Calculations on the B_Si–F_O complex in zircon-type HfSiO₄ (ground-state configuration in each charge state) with HSEsol (remark: not checked against measurements) yield a lowest principal value of the elastic dipole (positive if it expands the crystal) (charge 0) of -11.4 eV, a middle principal value of the elastic dipole (positive if it expands the crystal) (charge 0) of -8.3 eV and a highest principal value of the elastic dipole (positive if it expands the crystal) (charge 0) of -0.3 eV.

With DFT (r2SCAN), we obtain for an O atom (bonded to 1 In and 2 Zn; 2.97 Å from the defect) at an O vacancy (charge 0; the missing O was bonded to 2 In and 1 Ga; nearest metals In at 1.3 Å, In at 1.9 Å, Ga at 2.6 Å, Zn at 3.1 Å and In at 3.9 Å) in amorphous In-Ga-Zn oxide (In:Ga:Zn = 4:1:1) (remark: not checked against measurements; a learned potential made the glass; with the core hole its sign may differ) an initial-state O 1s binding-energy shift (relative to its element's mean in the defect-free film) of -0.41 eV and an initial-state O 1s binding-energy shift (relative to the same atom without the defect) of -0.02 eV.

Calculations on a Zn atom (bonded to 4 O at 1.97 to 2.00 Å) in amorphous indium zinc oxide with an atomic In:Zn ratio of 1:3 (sample 6, generated by quenching, no defect introduced) with r²SCAN with semicore states (remark: such values missed their lab check; a learned potential made the glass) yield a quadrupole coupling C_Q of ⁶⁷Zn of 14.7 MHz.

Calculations on an In atom (bonded to 6 O; to 5 O without the defect; 3.80 Å from the defect) at an O vacancy (charge 0; the missing O was bonded to 4 In; nearest metals In at 1.4 Å, In at 2.0 Å, In at 2.4 Å, In at 2.5 Å and Zn at 3.3 Å) in amorphous indium zinc oxide with an atomic In:Zn ratio of 1:1 with DFT (r2SCAN) (remark: such values missed their lab check, which had only other elements; a learned potential made the glass; the sign means little, as η is near 1) yield a quadrupole coupling C_Q of ¹¹⁵In of 175 MHz and a field-gradient asymmetry η of 0.91.